Calculated properties

## aqueous [Sn(OH)(H2O)5]³⁺, octahedral, singlet
B3LYP-D4/C-PCM with no outer waters results
highest harmonic vibrational frequency: 3744 cm^-1

## water-solvated cation C₂H₄N₃⁺, singlet, protonated at ring N ×2; ligand, in any protonation state: 1,2,4-triazole
B3LYP-D4/C-PCM with no outer waters results
highest harmonic vibrational frequency: 3561 cm^-1